DFT results

* solid Cr(C7H5F3)(C7H5N) (C7H5F3 has SMILES FC(F)(F)c1ccccc1, C7H5N has SMILES N#Cc1ccccc1), molecular crystal, space group P21/c, 4 formula units per primitive cell: rev-vdW-DF2 mean Cr-C bond length 2.134 Å, shortest intermolecular N-H contact 2.48 Å, shortest intermolecular C-H contact 2.65 Å, shortest intermolecular F-H contact 2.35 Å, shortest intermolecular Cr-N contact 4.38 Å